Simulation summary

We ran HSE06//r²SCAN+rVV10 on initially bare tetragonal SrTiO3(001), TiO2-ended, after adsorbing 5.0 HBr per nm² (1.21 nm² cell) (remark: a rebuilt layer, which a real surface needn't reach) and found that its highest occupied energy level in the top half of the slab with respect to vacuum is -8.04 eV and its LUMO energy of the top half of the slab with respect to the vacuum level is -4.89 eV.